DFT results

With rev-vdW-DF2 with spin-orbit coupling, we obtain for a monolayer of MoSe₂ atop a polar Ga₂Se₃ monolayer isostructural with α-In₂Se₃ (2×2 on √3×√3 cells, rotated by 30°, the polar layer strained to fit, as the polar layer's dipole switches from away from MoSe2 to toward it) (remark: not checked against measurements) a change in the mean electrostatic potential at MoSe2's atoms relative to the polar layer's of 0.969 V.